Computed values

amorphous Si84Ti16 oxide
functional: r²SCAN+rVV10
remark: a learned potential made the glass
harmonic vibrational heat capacity per unit mass at 100 K: 0.265 J/(g K)
harmonic vibrational heat capacity per unit mass at 150 K: 0.410 J/(g K)
harmonic vibrational heat capacity per unit mass at 200 K: 0.532 J/(g K)
harmonic vibrational heat capacity per unit mass at 250 K: 0.634 J/(g K)
harmonic vibrational heat capacity per unit mass at 300 K: 0.719 J/(g K)
harmonic vibrational heat capacity per unit mass at 400 K: 0.849 J/(g K)

glassy Bi25.9Al9.9Zn5.3O58.9
functional: r²SCAN+rVV10
remark: a learned potential made the glass
harmonic vibrational heat capacity per unit mass at 100 K: 0.145 J/(g K)
harmonic vibrational heat capacity per unit mass at 150 K: 0.197 J/(g K)
harmonic vibrational heat capacity per unit mass at 200 K: 0.235 J/(g K)
harmonic vibrational heat capacity per unit mass at 250 K: 0.264 J/(g K)
harmonic vibrational heat capacity per unit mass at 300 K: 0.285 J/(g K)
harmonic vibrational heat capacity per unit mass at 400 K: 0.311 J/(g K)

amorphous Zn67Ga25In8 oxide
functional: r²SCAN+rVV10
remark: a learned potential made the glass
harmonic vibrational heat capacity per unit mass at 500 K: 0.551 J/(g K)
harmonic vibrational heat capacity per unit mass at 600 K: 0.566 J/(g K)

non-crystalline silicon boron oxynitride (B/(Si+B) = 0.22, N/(N+O) = 0.7)
functional: r²SCAN+rVV10
remark: a learned potential made the glass
harmonic vibrational heat capacity per unit mass at 500 K: 1.00 J/(g K)
harmonic vibrational heat capacity per unit mass at 600 K: 1.08 J/(g K)

amorphous Si49Al26B25 oxide
functional: r²SCAN+rVV10
remark: a learned potential made the glass
harmonic vibrational heat capacity per unit mass at 100 K: 0.279 J/(g K)
harmonic vibrational heat capacity per unit mass at 150 K: 0.435 J/(g K)
harmonic vibrational heat capacity per unit mass at 200 K: 0.569 J/(g K)
harmonic vibrational heat capacity per unit mass at 250 K: 0.683 J/(g K)
harmonic vibrational heat capacity per unit mass at 300 K: 0.779 J/(g K)
harmonic vibrational heat capacity per unit mass at 400 K: 0.927 J/(g K)

non-crystalline Sn₀.₄₉Zn₀.₂₆Al₀.₁₈In₀.₀₇O₁.₆₂
functional: r²SCAN+rVV10
remark: a learned potential made the glass
harmonic vibrational heat capacity per unit mass at 100 K: 0.176 J/(g K)
harmonic vibrational heat capacity per unit mass at 150 K: 0.264 J/(g K)
harmonic vibrational heat capacity per unit mass at 200 K: 0.335 J/(g K)
harmonic vibrational heat capacity per unit mass at 250 K: 0.388 J/(g K)
harmonic vibrational heat capacity per unit mass at 300 K: 0.428 J/(g K)
harmonic vibrational heat capacity per unit mass at 400 K: 0.479 J/(g K)

amorphous In64Zn22Sn14 oxide
functional: r²SCAN+rVV10
remark: a learned potential made the glass
harmonic vibrational heat capacity per unit mass at 100 K: 0.174 J/(g K)
harmonic vibrational heat capacity per unit mass at 150 K: 0.251 J/(g K)
harmonic vibrational heat capacity per unit mass at 200 K: 0.309 J/(g K)
harmonic vibrational heat capacity per unit mass at 250 K: 0.351 J/(g K)
harmonic vibrational heat capacity per unit mass at 300 K: 0.381 J/(g K)
harmonic vibrational heat capacity per unit mass at 400 K: 0.418 J/(g K)

non-crystalline Al₀.₅₆Hf₀.₃₄Ti₀.₁O₁.₇₂
functional: r²SCAN+rVV10
remark: a learned potential made the glass
harmonic vibrational heat capacity per unit mass at 100 K: 0.147 J/(g K)
harmonic vibrational heat capacity per unit mass at 150 K: 0.241 J/(g K)
harmonic vibrational heat capacity per unit mass at 200 K: 0.322 J/(g K)
harmonic vibrational heat capacity per unit mass at 250 K: 0.386 J/(g K)
harmonic vibrational heat capacity per unit mass at 300 K: 0.435 J/(g K)
harmonic vibrational heat capacity per unit mass at 400 K: 0.501 J/(g K)

non-crystalline Ge₀.₅Si₀.₅O₂
functional: r²SCAN+rVV10
remark: a learned potential made the glass
harmonic vibrational heat capacity per unit mass at 100 K: 0.236 J/(g K)
harmonic vibrational heat capacity per unit mass at 150 K: 0.351 J/(g K)
harmonic vibrational heat capacity per unit mass at 200 K: 0.445 J/(g K)
harmonic vibrational heat capacity per unit mass at 250 K: 0.521 J/(g K)
harmonic vibrational heat capacity per unit mass at 300 K: 0.585 J/(g K)
harmonic vibrational heat capacity per unit mass at 400 K: 0.679 J/(g K)

non-crystalline Zn₀.₄₆In₀.₂Ga₀.₁₇Si₀.₁₇O₁.₃₅
functional: r²SCAN+rVV10
remark: a learned potential made the glass
harmonic vibrational heat capacity per unit mass at 500 K: 0.566 J/(g K)
harmonic vibrational heat capacity per unit mass at 600 K: 0.587 J/(g K)

non-crystalline Zr₀.₅₁B₀.₂Si₀.₁₅P₀.₁₄
functional: r2SCAN
remark: a learned potential made the glass
harmonic vibrational heat capacity per unit mass at 100 K: 0.197 J/(g K)
harmonic vibrational heat capacity per unit mass at 150 K: 0.273 J/(g K)
harmonic vibrational heat capacity per unit mass at 200 K: 0.321 J/(g K)
harmonic vibrational heat capacity per unit mass at 250 K: 0.351 J/(g K)
harmonic vibrational heat capacity per unit mass at 300 K: 0.371 J/(g K)
harmonic vibrational heat capacity per unit mass at 400 K: 0.396 J/(g K)

non-crystalline silicon calcium oxynitride (Ca/(Si+Ca) = 0.06, N/(N+O) = 0.8)
functional: r²SCAN+rVV10
remark: a learned potential made the glass
harmonic vibrational heat capacity per unit mass at 500 K: 0.946 J/(g K)
harmonic vibrational heat capacity per unit mass at 600 K: 1.01 J/(g K)